Task: estimate the r2SCAN meta-GGA result for Zr$_2$PtP (#11).
Answer: λ$_{dip}$ (reflectance) 450 nm and reflectance at the dip 42 %